DFT results

N at an O site in the (101) twin boundary of the monoclinic HfO2 polymorph, substituting on the most compressed O site, charge -1, one solute atom per 0.82 nm²; r2SCAN meta-GGA (remark: not checked against measurements; no finite-size charge correction); energy of the segregated solute minus that of the solute on a substitutional site in bulk HfO2: 0.13 eV